compound, symmetry, method, remark, result
In5SnBi2SbTe, "P1, no. 1", HSE06, -, ΔHf -0.15 eV/atom
Hf4ZnGaC2, "P-6m2, no. 187", PBEsol, -, cell volume per atom 15.9 A^3/atom
Sn4S2SeTe, C2/m, PET-OMat-S (machine-learned potential), -, ΔHf -0.38 eV/atom
Ir4CuPd5, "P2/m, no. 10", PBEsol, -, cell volume per atom 14.1 A^3/atom
HfPt2Cu, P4/mmm, r2SCAN, -, density of electronic states g(E) within roughly 0.2 eV on either side of the Fermi level 0.572 states/eV per atom; avg. Fermi velocity vF 3.837 10⁵ m/s; direction-averaged Drude plasma frequency 4.366 eV; free-carrier plasma energy in the ab plane 3.305 eV; intraband plasma energy for polarisation parallel to the c axis 5.944 eV; direction-averaged ρλ 12.41 10⁻¹⁶ Ω m²
GeSn2S3Se3, R3, HSE06+D3(BJ), doubtful, directional harmonic mean hole mass ⟨1/mh*⟩⁻¹ 0.521 m₀
MoCo2, "Cmcm, no. 63", PBEsol, -, cell volume per atom 11.6 A^3/atom
Al4P3As, Amm2, PET-MAD-S 1.6 (machine-learned potential), without LO-TO splitting, maximum zone-center phonon frequency (no LO-TO splitting) 424 1/cm
BaMg4Pb2Si, "P4/mmm, no. 123", LDA, -, calculated E_gap 0.00 eV
SrPdAuSi2, "I-4m2, no. 119", LDA (VWN), -, calculated E_gap 0.00 eV
TaAl2, Cmcm, HSE06, -, density of electronic states g(E) within roughly 0.2 eV on either side of the Fermi level 0.244 states/eV per atom
BaZnInSn, "R3m, no. 160", AM05, -, density of electronic states g(E) within roughly 0.2 eV on either side of the Fermi level 0.535 states/eV per atom; avg. Fermi velocity vF 5.041 10⁵ m/s
Hf6O, "P-31m, no. 162", r2SCAN-L, -, cell volume per atom 19.4 A^3/atom
SrZnGaN, P4/nmm, PBEsol, -, compression modulus 72 GPa
NbRuCo2, "P4/mmm, no. 123", PET-MAD-S 1.6 (machine-learned potential), -, wavenumber of the lowest-lying optical phonon at the Brillouin zone centre (negative if imaginary) 147.4 1/cm
YInS3, Cm, r2SCAN+D3(BJ)-ATM, -, cell volume per atom 25.5 A^3/atom